formula  case  functional  remark  initial-state In 1s binding-energy shift (relative to its element's mean in the defect-free film) [eV]  initial-state In 1s binding-energy shift (relative to the same atom without the defect) [eV]
amorphous indium gallium oxide with an atomic In:Ga ratio of 1:1  In atom (with a share of the trapped electrons; neighbours O at 2.05, 2.10 and 2.13 Å; nearest metal In at 2.75 Å; 1.56 Å from the defect) at an O vacancy with one H 2.5 Å away (charge -1; as H on metal; the missing O was bonded to 3 In; the metals nearest to the vacant site are In at 1.6 Å, In at 1.9 Å, In at 2.2 Å, Ga at 3.2 Å and In at 3.5 Å)  DFT-r2SCAN  not checked against measurements; a learned potential made the glass; metals trap two of the electrons, and in HSE06 such forms are almost never as stable as charge +1; without the cell's charged background, about 0.2 eV higher per unit of positive charge; with the core hole its sign may differ  -0.03  0.31